Computed values

We ran r2SCAN+rVV10 on triclinic C$_{34}$H$_{35}$N$_3$O$_2$ [P1, triclinic] and found that its average net Bader charge per C atom is 0.12 e, its average net Bader charge per H atom is 0.06 e, its average net Bader charge per O atom is -1.23 e and its average net Bader charge per N atom is -1.15 e. When tetragonal V$_2$MoFe [P4/mmm, tetragonal] is calculated with r²SCAN, the number of 3d electrons per vanadium atom in filled states is 3.9, the V 3d-band center vs. E$_F$ (occupied states) is -2.00 eV, the number of 4d electrons per molybdenum atom in filled states is 5.5, the Mo 4d-band center vs. E$_F$ (occupied states) is -2.46 eV, the number of 3d electrons per iron atom in filled states is 6.7 and the Fe 3d-band center vs. E$_F$ (occupied states) is -2.77 eV. When monoclinic V$_2$I$_3$Br [C2/m, monoclinic] is calculated with r2SCAN+U+rVV10 shifted to the HSE06 gap, the direct absorption edge (α = 1 μm⁻¹) is 3.77 eV, the calculated onset energy in excess of the band gap E$_g$ is 0.11 eV, the direct absorption edge (α = 10 μm⁻¹) is 4.21 eV, the α$_{dir}$(589 nm) is 0.00 per μm and the theoretical maximum power conversion efficiency of a 0.5 μm thick solar cell from direct absorption is 0.3 %. When orthorhombic Cs$_3$NaRe$_6$(CN)$_6$S$_8$ [Pmna, orthorhombic] is calculated with r²SCAN, the number of 5p electrons per cesium atom in filled states is 6.0, the occupied Cs 5p band center relative to the valence band maximum is -7.66 eV, the number of 5d electrons per rhenium atom in filled states is 5.5, the occupied Re 5d band center relative to the valence band maximum is -3.00 eV, the number of 2p electrons per carbon atom in filled states is 2.5 and the occupied C 2p band center relative to the valence band maximum is -4.02 eV.